Computed values

## Si(110), with one H on each top Si atom, etch step (*Si)(*SiH)2SiH + HF(g) → (*Si)(*SiH)2SiF + H2(g) (HF replacing H), 1.25 nm² cell
HSE06-D3(BJ)//r2SCAN+rVV10 results
remark: its k-points omit Γ, so the gap may be too wide
position of the slab's lowest empty electronic level after the step and loss of any gaseous product (vacuum level set to zero): -3.18 eV

## α-cristobalite SiO2(101) surface with 4.9 single silanol groups/nm², reaction O-AlBr2* + H → O-AlBr* + HBr (ligand's removal by a hydrogen atom; following O-H* + AlBr3 → O-AlBr2* + HBr; the grafted Al is bonded to one O and one OH of the surface), in-plane supercell area of 1.63 nm²
HSE06-D3(BJ)//r2SCAN+rVV10 results
position of the reacted slab's lowest empty electronic state relative to E_vac after release of any product gas: -2.80 eV

## germanium (100) surface in the 2×1 reconstruction with one hydrogen atom at each end of every dimer, etch step (*Ge)2(*GeH)GeH + HBr(g) → (*Ge)2(*GeH)GeBr + H2(g) (HBr replacing H), simulation cell of 1.28 nm²
HSE06-D3(BJ)//r2SCAN+rVV10 results
remark: its k-points omit Γ, so the gap may be too wide
position of the slab's lowest empty electronic level after the step and loss of any gaseous product (vacuum level set to zero): -3.66 eV

## NH2/NH-terminated β-Si3N4(0001) (6.0 and 6.0 nm⁻², respectively), reaction N-SiH3* + NH2 → N-SiH2* + NH3 (hydrogen abstraction by a radical; following N-H* + SiH3(NiPr2) → N-SiH3* + HNiPr2; the grafted Si is bonded to one NH of the surface), in-plane supercell area of 1.50 nm²
HSE06-D3(BJ)//r2SCAN+rVV10 results
position of the reacted slab's lowest empty electronic state relative to E_vac after release of any product gas: -2.01 eV